First-principles data

r2SCAN gives VMnCr [Cmme] (2 + 2 superlattice) an average distance d_avg from Mn to the 8 nearest atoms of 2.456 Å.